DFT results

Task: estimate the PW91 result for hexagonal GeSb in P6₃/mmc, #194.
Answer: density of states at the Fermi energy 0.434 states/eV per atom and average Fermi velocity 8.544 10⁵ m/s

Task: estimate the DFT (PBEsol) result for orthorhombic TiGe₂ in Immm, #71.
Answer: density of states at the Fermi energy 0.602 states/eV per atom and average Fermi velocity 5.575 10⁵ m/s

Task: estimate the DFT (PBEsol) result for hexagonal Ta₃Co₃Ge₂Si in P6̄, #174.
Answer: density of states at the Fermi energy 0.715 states/eV per atom

Task: estimate the LAK result for orthorhombic PdNiSi₂ in Pmn2₁, #31.
Answer: density of states at the Fermi energy 0.282 states/eV per atom

Q: What does DFT (r2SCAN) give for Nb2S5 in Cmmm?
A: The density of states at the Fermi energy is 0.654 states/eV per atom.

Q: What does revTPSS give for tetragonal Hf₅CN₄ in I4/m, #87 (on the lattice of Ti5CN4)?
A: The density of states at the Fermi energy is 0.191 states/eV per atom.

Task: estimate the DFT (r2SCAN) result for Pt2PdNiSi4 in Pm.
Answer: density of states at the Fermi energy 0.245 states/eV per atom

Q: What does RPBE give for orthorhombic PtNiSi₂ in Pmc2₁, #26?
A: The density of states at the Fermi energy is 0.240 states/eV per atom.

Q: What does DFT (PBEsol) give for hexagonal CoSb₆Se₂ in P6̄2m, #189 (on the lattice of CoSb6Te2)?
A: The density of states at the Fermi energy is 0.628 states/eV per atom.

Task: estimate the DFT (PBEsol) result for tetragonal Mn₄Co₄CN in P4/mmm, #123 (remark: doubtful).
Answer: density of states at the Fermi energy 1.097 states/eV per atom and spin polarization near E_F -30.33 %

Task: estimate the optB88-vdW result for hexagonal RhSn in P6₃/mmc, #194.
Answer: density of states at the Fermi energy 0.358 states/eV per atom and average Fermi velocity 7.969 10⁵ m/s

Q: What does optB88-vdW give for orthorhombic CoPtPdZn in Pmm2, #25 (+2% biaxial strain in the (100) plane)?
A: The density of states at the Fermi energy is 0.978 states/eV per atom, the average Fermi velocity is 2.570 10⁵ m/s, the spin polarization near E_F is -70.95 % and the maximum local spin moment is 1.910 μ_B.

Task: estimate the DFT (r2SCAN) result for hexagonal SnGe in P6₃/mmc, #194 (at 6 GPa).
Answer: density of states at the Fermi energy 0.498 states/eV per atom

Task: estimate the LDA (VWN) result for tetragonal MnCo in P4/mmm, #123 (-2% biaxial strain in the (110) plane).
Answer: density of states at the Fermi energy 1.353 states/eV per atom, average Fermi velocity 3.139 10⁵ m/s, spin polarization near E_F 8.04 % and maximum local spin moment 0.510 μ_B

Task: estimate the DFT (r2SCAN) result for hexagonal VN in P6̄m2, #187 (on the lattice of TaN).
Answer: density of states at the Fermi energy 0.122 states/eV per atom

Task: estimate the DFT (PBE) result for Pt3Cd4 in C2/m (-1.5% biaxial strain in the (001) plane, other dimensions held).
Answer: density of states at the Fermi energy 0.409 states/eV per atom, strain energy E_s 4.846 meV atom⁻¹ and avg. in-plane stress (+ = tension) -2.651 GPa